DFT results

## reaction Ta(N(CH3)2)5* + H* → Ta(N(CH3)2)4* + HN(CH3)2* on Si-terminated TaSi2(10-12)
optB88-vdW//rev-vdW-DF2 results
remark: the same calculation in rev-vdW-DF2 missed its lab check; the saddle is only one stage's, and another may be higher; DFT didn't follow the whole path
activation barrier with respect to the separately adsorbed reactants: 0.56 eV

## amorphous InGaZnO4 (cooled at 270 K/ps), Ga atom (bonded to 5 O; to 4 O without the defect; 2.95 Å from the defect) at interstitial H (charge -1; as a hydroxyl; nearest metals Zn at 2.6 Å, In at 2.7 Å, In at 2.7 Å, In at 2.7 Å and In at 2.9 Å)
LAK on r2SCAN geometries results
remark: such values missed their lab check; a learned potential made the glass; it may ionize in a larger cell; metals trap two of the electrons, and in HSE06 such forms are almost never as stable as charge +1; the sign means little, as η is near 1
⁷¹Ga QCC (C_Q): -16.0 MHz

## diamond (carbon), Ti(C) center, 1e20 neutral defects per cm³ at 300 K, in the relaxation time approximation
HSE06 (partly with r2SCAN force constants) + T-matrix and Boltzmann transport results
remark: the same calculation in r2SCAN missed its lab check; from a small supercell, whose images affect the defect strongly
vibrational frequency below which modes carry 50% of the phonon heat flux: 4.7 THz
phonon MFP Λ at κ_cum/κL = 50%: 2300 nm

## bare Si(100), with buckled dimers (p(2×2)), etch step CH3F(g) → CH3 (on 1 Si) + F (on 1 Si) (CH3F breaking its C-F bond), 1.18 nm² cell
rev-vdW-DF2//r2SCAN+rVV10 results
remark: not checked against measurements; its electronic state is in doubt
minimum ΔE_rxn over the sites sampled (separated reactants → product): -3.38 eV

## amorphous Al₂O₃ with 7.2×10¹⁴ OH/cm², trichloro(propyl)silane adsorbed, lateral cell area: 1.11 nm²
transition-state theory on ωB97M-V//r2SCAN+rVV10 results
remark: not checked against measurements; includes a surface proton's move; one patch of a glass that a learned potential made; the slab has a lower form
Arrhenius E_des for intact molecular desorption at 250 °C: 0.92 eV
log10 k_des (k_des in s⁻¹) for desorption of the intact molecule at 150 °C: 7.6
log10 k_des (k_des in s⁻¹) for desorption of the intact molecule at 250 °C: 9.7
log10 k_des (k_des in s⁻¹) for desorption of the intact molecule at 350 °C: 11.1
log10 k_des (k_des in s⁻¹) for desorption of the intact molecule at 450 °C: 12.1

## α-gallium nitride, nearest-neighbor Hᵢ–V(Ga) pair, charge +1, spin 3/2, about Cs symmetry, nucleus: Ga with 4 N at 1.93 to 1.94 Å, 1.94 Å from the atom with the most spin, mean of 2 alike, the lower in isotropic coupling's size of 2 such
DD-PBE0 on HSE06 geometries results
remark: a state with opposed spins is lower; the ground state is unsure; the isotropic part lacks core polarization
⁶⁹Ga isotropic hyperfine coupling: -34.1 MHz
Ga-69 dipolar hyperfine constant A_dip (A∥ = A_iso + 2A_dip): -0.41 MHz

## amorphous InGaO_x (In/Ga = 3/1), In atom (bonded to 5 O; 3.88 Å from the defect) at an O vacancy (charge +2; the missing O was bonded to 3 In; nearest metals In at 2.2 Å, In at 2.3 Å, In at 2.3 Å, In at 3.6 Å and In at 3.6 Å)
r²SCAN results
remark: not checked against measurements; a learned potential made the glass; without the cell's charged background, about 0.2 eV higher per unit of positive charge; with the core hole its sign may differ
In 1s XPS binding energy shift (initial-state approximation) referenced to the mean of all In sites in the defect-free film: 0.47 eV
initial-state chemical shift of the In 1s XPS binding energy from the same atom's defect-free value: 0.41 eV

## polar Pca2₁ phase of ZrO₂ doped with N on 3.12% of anion sites and compensated by vacancies on 1.56% of O sites, stress-free Zr₃₂O₆₁N₂ cell, monodomain, 1 = long axis, 3 = polarization direction with fluorite as the nonpolar reference
DFT-LDA results
remark: not checked against measurements
C44: 81 GPa
C55: 87 GPa
C66: 119 GPa